Computed values

coincidence interface of RuAl(110) with Al-terminated α-Al2O3(0001), commensurate 8:5 interface supercell, rotated 0°, Al2O3 strained 2.3%/0.3%; r2SCAN+rVV10 (remark: not checked against measurements; an idealized interface; a lower structure may exist; the conductor's atoms have changed the termination; the interface was relaxed in a higher electronic state); work of separation between the interfacial RuAl layer and the rest of the RuAl: 4.81 J/m²